With r²SCAN+rVV10, we obtain for the reaction Si-H + NH3 → Si-NH2 + H2 of one molecule with one Si-H bond in Si₄₄N₆₂H₂₆ model of a-SiN:H with 20% hydrogen content (for one representative 1.48 Å bond, attacked Si with Si–H 1.48 Å and Si–N 1.73, 1.74 and 1.81 Å, leaving H bonded to 1 Si) (remark: barely checked against measurements; the glass is a bond-switching model; probably about 0.2 eV too low, to judge by coupled cluster on molecules; includes a lasting rearrangement of the glass) a reaction barrier measured from the free molecule and the empty glass of 1.78 eV.

With optB88-vdW//r²SCAN+rVV10, we obtain for the reaction [C5H9O2]* + Ru(EtCp)2 → EtCp* + [C5H9O2]Ru(EtCp) (Ru(EtCp)2 = bis(ethylcyclopentadienyl)ruthenium) at a full inhibitor layer of pivalic acid (bound by tBuCOOH + NH2* → C5H9O2* + NH3; 3.4 per nm²) on amorphous Si3N4 with 4.3 NH2 and 4.3 NH per nm² (1.16 nm² cell) (remark: not checked against measurements; from a constrained structure, not a true saddle; its edge-sharing tetrahedra may be unusually reactive; one patch of a glass that a learned potential made; other bonds change too; the slab has a lower form) an ETS − E(separated reactants) of 8.37 eV and a reaction barrier from the adsorbed state of 9.22 eV.